Simulation summary

Formula  System  Method  Remark  Result
underdense amorphous InGaZnO4 of density 4.75 g/cm³  random O atom, no defects introduced  r2SCAN with a full core hole  such values missed their lab check; a learned potential made the glass  1σ spread of the O K-edge absorption centroid over 32 sites 0.18 eV; O K-edge XAS centroid (528–548 eV, 1 eV broadening, calibrated to the measured ZnO peak), averaged over the 4 sites bonded to 2 Ga and 1 Zn 538.54 eV; O K-edge XAS centroid (528–548 eV, 1 eV broadening, calibrated to the measured ZnO peak), averaged over the 5 sites bonded to 2 In and 1 Ga 538.52 eV; O K-edge XAS centroid (528–548 eV, 1 eV broadening, calibrated to the measured ZnO peak), averaged over the 4 sites bonded to 1 In and 2 Ga 538.56 eV; centre of gravity of the oxygen K-edge absorption spectrum over 528–548 eV, with 1 eV broadening and calibration to the measured peak of ZnO, averaged across the 8 sites with 1 In, 1 Ga and 1 Zn as bonded neighbours 538.60 eV; O K-edge XAS centroid (528–548 eV, 1 eV broadening, calibrated to the measured ZnO peak), averaged over the 3 sites bonded to 1 In and 2 Zn 538.50 eV
amorphous indium gallium oxide with an atomic In:Ga ratio of 1:1  random O atom, no defects introduced  r2SCAN with half a core hole  such values missed their lab check; a learned potential made the glass  1σ spread of the O K-edge absorption centroid over 32 sites 0.35 eV; O K-edge XAS centroid (528–548 eV, 1 eV broadening, calibrated to the measured ZnO peak), averaged over the 7 sites bonded to 2 In and 1 Ga 538.84 eV; O K-edge XAS centroid (528–548 eV, 1 eV broadening, calibrated to the measured ZnO peak), averaged over the 6 sites bonded to 2 In and 2 Ga 539.00 eV; O K-edge NEXAFS centroid position (528 to 548 eV, broadened by 1 eV, energy axis calibrated on the experimental ZnO peak, mean of the 3 absorbing sites with a first coordination shell of 3 In) 538.37 eV; O K-edge XAS centroid (528–548 eV, 1 eV broadening, calibrated to the measured ZnO peak), averaged over the 5 sites bonded to 3 In and 1 Ga 538.60 eV; O K-edge XAS centroid (528–548 eV, 1 eV broadening, calibrated to the measured ZnO peak), averaged over the 8 sites bonded to 1 In and 2 Ga 539.16 eV